Computed values

Q: What does AM05 give for Sb substituting for Sn in SrMg2SnSi (I4mm) (1 in 5)?
A: The density of states within about 0.4 eV of the Fermi level is 0.380 states/eV per atom.

Task: estimate the HSE06 result for Cu substituting for Pb in PbZrO3 (Imma) (1 in 8).
Answer: calculated widest gap near the Fermi level 2.416 eV, calculated gap between filled and empty levels 0.708 eV, net spin moment of the cell 1 μB and largest spin moment on one atom 0.769 μB

Task: estimate the PBEsol+DMFT result for ScRhGe (010) (Pnma, no. 62) (film thickness 4.1 Å).
Answer: largest lasting moment of a d shell in the paramagnet 0.043 μB and largest instantaneous moment of a d shell 1.180 μB

Task: estimate the PBEsol result for a Nb atom occupying a Ti lattice site (site 1 of 3) in Ti3TaAl8 (Amm2, no. 38) (1/9 substitution).
Answer: substitution energy 0.26 eV

Task: estimate the PBEsol result for monoclinic sodium hexafluoroscandate (001) (film thickness 8.1 Å).
Answer: electron affinity 1.17 eV

Task: estimate the CHGNet 0.3.0 (machine-learned potential) result for niobium monoxide (110) (Pm-3m, no. 221) (film thickness 9.9 Å).
Answer: surface energy 1.45 J/m²

Task: estimate the HSE06 result for the neutral O vacancy (site 3 of 5) in Lu2GeSiO7 (Cm, no. 8) (33-atom supercell, referenced to the pure elements).
Answer: formation energy 4.48 eV

Q: What does HSEsol give for TiCoSi (P-62m, no. 189)?
A: The density of states within about 0.4 eV of the Fermi level is 0.327 states/eV per atom.

Q: What does DD-RSH-CAM give for the neutral La vacancy in Ba2LaNbO6 (I4/m, no. 87) (40 atoms/cell)?
A: The calculated gap between filled and empty levels is 2.001 eV, the net spin moment of the cell is 3 μB and the largest spin moment on one atom is 0.651 μB.

Q: What does PET-OMat-S (machine-learned potential) give for Ba2LiAg3Ge4 (P-4m2)?
A: The elastic constant C44 is 24.65 GPa, the highest zone-centre vibration of the computed cell is 302.6 cm⁻¹, the Poisson's ratio (Hill average) is 0.313, the longitudinal speed of sound in a polycrystal is 3.543 km/s, the transverse speed of sound in a polycrystal is 1.847 km/s and the elastic Debye temperature is 214.1 K.

Task: estimate the r²SCAN+D3(BJ) result for ZrV2 (P63/mmc, no. 194).
Answer: density of states within about 0.4 eV of the Fermi level 1.554 states/eV per atom

Task: estimate the PBEsol result for an Ag atom occupying a Cd lattice site in Mg2CdZnS4 (I-42m, no. 121) (1/5 substitution).
Answer: calculated widest gap near the Fermi level 1.881 eV and calculated gap between filled and empty levels 0.000 eV